According to HSE, a Si dangling bond bonded to three C atoms near the interface between nitrided SiO2 and the polar faces of 4H-SiC (0.7 Å into the 4H-SiC from interface 1, the Si face, (0001), of 4H-SiC against nitrided SiO2) (remark: one site in one model; this method failed its lab check) has an ε(+1/0) − E_VBM, 4H-SiC of 1.54 eV and an ε(0/-1) − E_VBM, 4H-SiC of 2.83 eV.
According to transition-state theory on optB88-vdW//r2SCAN+rVV10, the reaction aniline → C6H6N* + H* (by C-H scission) on Co(0001) with 1 ML of H in fcc hollow sites (0.84 nm² cell, gas at 10 Pa) (remark: r2SCAN+rVV10 missed its lab check on sticking probabilities; assumes that the H is carried off; with estimated vibrations) has a log10(r_net / s⁻¹) per site at 150 °C, competing reactions neglected of -20.8, a log10(r_net / s⁻¹) per site at 250 °C, competing reactions neglected of -17.0, a log10(r_net / s⁻¹) per site at 350 °C, competing reactions neglected of -14.4 and a log10(r_net / s⁻¹) per site at 450 °C, competing reactions neglected of -12.5.
At the vdW-DF2 level, the ClF3/NiSi(010) adsorption system, bare substrate, Pnma axes with b < a and b < c (coverage 0.89 per nm², reacted: split into Cl (on Si) and 3 × F (on Si), 3 Cl-F bonds opened) (remark: the thin slab distorts; the surface is metastable, as it has a lower form) shows a shortest adsorbate–surface F–Si distance of 1.63 angstrom.
At the r2SCAN molecular dynamics level, one impact of a neutral 15 eV He atom on bare W(100) surface (incident along the normal, on a line that passes 1.27 Å from W at the top and 1.01 Å from W 1.5 Å below the top, slab at 0 K) (remark: not checked against measurements; one trajectory, not a mean) shows an E_kin(reflected He) of 13.74 eV, a fraction of incident energy retained by the reflected He of 91.6 %, a polar exit angle θ_f of scattered He, measured from the normal of 19 degrees and a total scattering angle of reflected He with respect to the incident beam direction of 161 degrees.